{"formula": "Co4Al5Si (cobalt aluminum silicide)", "sg": "P-1", "xc": "WC", "electronic density of states near the Fermi level (within about 0.4 eV) [states/eV per atom]": 0.577}
{"formula": "CaZrIr2", "sg": "P4/mmm", "case": "neutral Zr-on-Ir antisite, 32-atom cell", "xc": "HISS", "electronic density of states near the Fermi level (within about 0.4 eV) [states/eV per atom]": 0.301}
{"formula": "intermetallic MnPd2Ga", "sg": "P4/mmm", "case": "substitutional silver impurity at the palladium site (AgPd), 1 of 16 replaced", "xc": "r²SCAN", "electronic density of states near the Fermi level (within about 0.4 eV) [states/eV per atom]": 0.440, "spin polarization near the Fermi level [%]": -33.98, "net spin magnetic moment per cell [μ_B]": 34.93, "largest atomic spin magnetic moment [μ_B]": 4.077}
{"formula": "ThRuSi3 (thorium ruthenium silicide)", "sg": "I4mm", "case": "substitutional arsenic impurity at the silicon site (AsSi) (4-fold site), 1 of 15 replaced", "xc": "MS1", "electronic density of states near the Fermi level (within about 0.4 eV) [states/eV per atom]": 0.377}
{"formula": "Rh3Bi2Se2 (rhodium bismuth selenide)", "sg": "C2/m", "case": "substitutional phosphorus impurity at the selenium site (PSe), 12.5% P substitution", "xc": "BLYP", "electronic density of states near the Fermi level (within about 0.4 eV) [states/eV per atom]": 0.504}
{"formula": "CaMgZn2Al2", "sg": "P-3m1", "case": "neutral Mg vacancy, 36-atom cell", "xc": "PBEsol", "electronic density of states near the Fermi level (within about 0.4 eV) [states/eV per atom]": 0.423}
{"formula": "intermetallic SrMg6La5", "sg": "Immm", "xc": "vdW-DF3-opt1", "electronic density of states near the Fermi level (within about 0.4 eV) [states/eV per atom]": 1.048}
{"formula": "h-Al2Ti", "case": "substitutional sodium impurity at the titanium site (NaTi), 1 of 12 replaced", "xc": "HSE06", "electronic density of states near the Fermi level (within about 0.4 eV) [states/eV per atom]": 0.355}
{"formula": "intermetallic Ag19AuSn8", "sg": "P1", "xc": "r2SCAN+SOC", "electronic density of states near the Fermi level (within about 0.4 eV) [states/eV per atom]": 0.296}
{"formula": "K2TiFeO6 (potassium titanium iron oxide)", "sg": "P4mm", "case": "neutral oxygen vacancy defect (VO) (next to 1 Fe), 40 atoms per supercell", "xc": "HSE06", "electronic density of states near the Fermi level (within about 0.4 eV) [states/eV per atom]": 0.126, "spin polarization near the Fermi level [%]": 42.39, "net spin magnetic moment per cell [μ_B]": 13.08, "largest atomic spin magnetic moment [μ_B]": 3.787}
{"formula": "Zr5CoSb3 (zirconium cobalt antimonide)", "sg": "P63/mcm", "case": "substitutional titanium impurity at the zirconium site (TiZr) (17-fold site), 1 of 20 replaced", "xc": "PBEsol", "electronic density of states near the Fermi level (within about 0.4 eV) [states/eV per atom]": 0.716}
{"formula": "Ge10Si5C", "sg": "P1", "case": "neutral germanium vacancy defect (VGe) (site 10 of 10), 32 atoms per supercell", "xc": "SOGGA", "electronic density of states near the Fermi level (within about 0.4 eV) [states/eV per atom]": 0.116}
{"formula": "intermetallic CaPdCd", "sg": "Pnma", "xc": "r²SCAN", "electronic density of states near the Fermi level (within about 0.4 eV) [states/eV per atom]": 0.401}
{"formula": "intermetallic Ba3Ag7In2", "sg": "R-3m", "xc": "BEEF-vdW", "electronic density of states near the Fermi level (within about 0.4 eV) [states/eV per atom]": 0.520}
{"formula": "BaCaIr2N2 (barium calcium iridium nitride)", "sg": "P-4m2", "case": "substitutional strontium impurity at the calcium site (SrCa), 1 of 4 replaced", "xc": "PBEsol", "electronic density of states near the Fermi level (within about 0.4 eV) [states/eV per atom]": 0.337}
{"formula": "La2NiAl4Ge2 (lanthanum nickel aluminum germanide)", "sg": "I4/mmm", "case": "substitutional calcium impurity at the lanthanum site (CaLa), 1 of 8 replaced", "xc": "r²SCAN", "electronic density of states near the Fermi level (within about 0.4 eV) [states/eV per atom]": 0.415}
{"formula": "intermetallic Ba3Hg10In", "sg": "C2/m", "xc": "BEEF-vdW", "electronic density of states near the Fermi level (within about 0.4 eV) [states/eV per atom]": 0.519}
{"formula": "WGe2 (tungsten germanide)", "sg": "Pnma", "xc": "PBEsol", "electronic density of states near the Fermi level (within about 0.4 eV) [states/eV per atom]": 0.140}
{"formula": "Ba3Mg2Zn", "sg": "P4/mmm", "case": "Cd substituting for Zn, 1 in 4", "xc": "r²SCAN", "electronic density of states near the Fermi level (within about 0.4 eV) [states/eV per atom]": 0.886}
{"formula": "Hf6PtSe2", "sg": "P31m", "case": "P substituting for Se, 1 in 12", "xc": "HSE06", "electronic density of states near the Fermi level (within about 0.4 eV) [states/eV per atom]": 0.417}
{"formula": "Hf5Si4 (hafnium silicide)", "sg": "P-31m", "case": "neutral oxygen in an interstitial position (O_{i}), 54 atoms per supercell", "xc": "PBEsol", "electronic density of states near the Fermi level (within about 0.4 eV) [states/eV per atom]": 0.441}
{"formula": "B2 AlIr", "case": "substitutional lead impurity at the iridium site (PbIr), 1 of 16 replaced", "xc": "HSE06", "electronic density of states near the Fermi level (within about 0.4 eV) [states/eV per atom]": 0.199}
{"formula": "Ca3Ir2B", "sg": "C2/c", "xc": "PBEsol", "electronic density of states near the Fermi level (within about 0.4 eV) [states/eV per atom]": 0.454}
{"formula": "Sc8CN3S3", "sg": "R-3m", "case": "neutral nitrogen vacancy defect (VN), 30 atoms per supercell", "xc": "r²SCAN", "electronic density of states near the Fermi level (within about 0.4 eV) [states/eV per atom]": 0.387}
{"formula": "Re3P4", "sg": "P-1", "xc": "HSE06", "electronic density of states near the Fermi level (within about 0.4 eV) [states/eV per atom]": 0.291}
{"formula": "ZnAl5S8 (zinc aluminum sulfide)", "sg": "I-4m2", "case": "neutral sulfur vacancy defect (VS) (next to 3 Al and 1 Zn), 28 atoms per supercell", "xc": "r2SCAN+D4", "electronic density of states near the Fermi level (within about 0.4 eV) [states/eV per atom]": 0.159}
{"formula": "Y2PtSi3 (yttrium platinum silicide)", "sg": "P6/mmm", "xc": "SOGGA", "electronic density of states near the Fermi level (within about 0.4 eV) [states/eV per atom]": 0.340}
{"formula": "Y6Si2SbTe3", "sg": "P-1", "case": "In substituting for Si, 1 in 6", "xc": "OFR2", "electronic density of states near the Fermi level (within about 0.4 eV) [states/eV per atom]": 0.281}
{"formula": "TiZrSiGe", "sg": "Pm", "xc": "PBEsol", "remark": "doubtful: the average over energy may be far from the value at the Fermi level itself, and can even change the other way", "electronic density of states near the Fermi level (within about 0.4 eV) [states/eV per atom]": 0.425}
{"formula": "Mg3Ir2CuIn3", "sg": "P-62m", "xc": "TM", "electronic density of states near the Fermi level (within about 0.4 eV) [states/eV per atom]": 0.409}
{"formula": "intermetallic Ba2AgZn3", "sg": "Fmmm", "case": "substitutional gold impurity at the silver site (AuAg), 1 of 4 replaced", "xc": "LDA", "electronic density of states near the Fermi level (within about 0.4 eV) [states/eV per atom]": 0.626}
{"formula": "intermetallic Ti2ZnAl", "sg": "P4/mmm", "case": "neutral aluminum vacancy defect (VAl), 32 atoms per supercell", "xc": "HISS", "electronic density of states near the Fermi level (within about 0.4 eV) [states/eV per atom]": 0.635}